Calculated properties

With DFT-r2SCAN, we obtain for Ca6O5F (010) [C2/m, no. 12] (10.1 Å film) an average DOS within approximately ±0.2 eV of the Fermi level of 0.182 states/eV per atom.
With HSEsol+SOC, we obtain for HfNbAg (100) [P4/nmm, no. 129] (8.5 Å film) an average DOS within approximately ±0.2 eV of the Fermi level of 0.635 states/eV per atom.